| Compound | Functional | Electron barrier from the lower sheet into the upper [eV] |
|---|---|---|
| PtTeSe/WS2 van der Waals heterostructure | r2SCAN+rVV10 with HSE06 band edges | -0.706 |
| GaS/GaTe van der Waals heterostructure | r2SCAN+rVV10 with HSE06 band edges | -0.018 |
| HfNCl on TeO2 | r2SCAN+rVV10 with HSE06 band edges | -1.157 |
| GaSe on PdSe2 | r2SCAN+rVV10 with HSE06 band edges | 0.300 |